Simulation summary

HBr at the β-Si3N4(0001) surface, 6.0 Si–H bonds and 6.0 NH per nm², associative (non-dissociative) adsorption at 0.67 nm⁻² by r2SCAN+rVV10 (remark: at best metastable, as a reacted form is lower in r2SCAN+rVV10) → d_min(H···N) for Br-H···N hydrogen bonds donated by the adsorbate 1.78 Å, maximum adsorption-induced Br–H bond length change 0.069 Å